WC+SOC gives the rock-salt HfN(001) surface (Fm3̄m, No. 225) (thickness t = 9.1 Å) an electronic density of states near the Fermi level (within about 0.2 eV) of 0.417 states/eV per atom.
r2SCAN gives rhombohedral Al₇Au₃Lu (R3̄c, No. 167) an electronic density of states near the Fermi level (within about 0.4 eV) of 0.175 states/eV per atom.